Computed values

At the DD-r2SCAN level, bismuth at the tin position (Bi_Sn) in rutile stannic oxide (spin state with total moment 1 μB for defect charge 0 and 0 μB for defect charge -1) (remark: from an extrapolated curve; such barriers missed their lab check, and real ones can be far lower) shows a classical electron capture barrier at charge 0 from the configuration coordinate diagram of 0.00 eV.